Computed values

We ran r2SCAN meta-GGA on La2Pd6Si3 (space group P-62m) and found that its small-sphere absorption in water over the 400–700 nm range is 16 μm²/μm³ and its small-sphere absorption in water over the 700–1350 nm range is 5.1 μm²/μm³.
When CaBiO3 (space group C2/m) is calculated with r2SCAN meta-GGA, the m*_h,b is 0.66 m0, the effective mass of holes at 12° to the c-axis is 0.99 m0 and the m_h* (12° from a*) is 3.4 m0.
We ran r2SCAN meta-GGA on La2ThRe2N6 (space group I4/mmm) and found that its magnitude of the Th quadrupole coupling constant is 814 MHz, its highest zero-field quadrupole resonance frequency of the Th nuclei is 244 MHz, its electric field gradient (EFG) V_zz at rhenium nuclei is 32.5 ×10²¹ V/m², its electric field gradient asymmetry η at the rhenium nucleus is 0.00, its magnitude of the Re quadrupole coupling constant is 1523 MHz and its highest zero-field quadrupole resonance frequency of the Re nuclei is 457 MHz.
When La3MgCu3 (space group Cmcm) is calculated with r2SCAN meta-GGA, the unscreened Drude plasma energy is 2.82 eV, the lowest principal unscreened plasma frequency is 2.66 eV, the lowest-energy plasmon is 11.51 eV, the plasmonic FOM (−Re ε/Im ε) at 633 nm is 0.67, the total solar absorptance of an opaque surface is 34 % and the visible light transmission (VLT) through a 10 nm film is 30 %.
We ran r2SCAN meta-GGA on Mg13Ir (space group C2/m) and found that its ρλ figure of merit along the worst transport axis is 21.4 ×10⁻¹⁶ Ω m².
We ran r2SCAN meta-GGA on Ti3CrAl2 (space group Cmmm) and found that its mean atoms-in-molecules (AIM) basin volume for Ti is 11.9 Å³, its mean atoms-in-molecules (AIM) basin volume for Cr is 17.6 Å³ and its mean atoms-in-molecules (AIM) basin volume for Al is 19.0 Å³.
When NaLiGe2Cl6 (space group R3) is calculated with r2SCAN+rVV10, the hole effective mass in the ab plane is 1.5 m0 and the m_h* (∥ c) is 1.9 m0.
We ran r2SCAN meta-GGA on HfZrAg4 (space group P4/mmm) and found that its shortest Ag–Ag bond length is 2.86 Å, its closest Hf–Ag contact distance is 2.92 Å and its closest Zr–Ag contact distance is 2.95 Å.